Task: estimate the LAK on r²SCAN geometries result for an O atom (bonded to 1 In and 3 Zn; 3.42 Å from the defect) at an O vacancy with one H 3.4 Å away (charge -1; as H on metal; the missing O was bonded to 4 Zn; the metals nearest to the vacant site are In at 1.8 Å, Zn at 1.9 Å, Zn at 1.9 Å, Zn at 2.7 Å and Zn at 3.1 Å) in a-InZnO (In:Zn = 1:3) (remark: such values missed their lab check; a learned potential made the glass; it may ionize in a larger cell; metals trap two of the electrons, and in HSE06 such forms are almost never as stable as charge +1).
Answer: ¹⁷O quadrupole coupling constant (C_Q) -1.89 MHz

Q: What does DFT (r2SCAN) give for AlSb (F-43m) with Ge on 3.12% of the Sb sites (5.4×10²⁰ cm⁻³) (periodic array of neutral dopants, at the undoped r2SCAN+rVV10 lattice, no spin-orbit coupling) (remark: the same calculation in HSE06 missed its lab check)?
A: The hole optical mass is 0.420 m_0 and the intraband plasma frequency is 1.33 eV.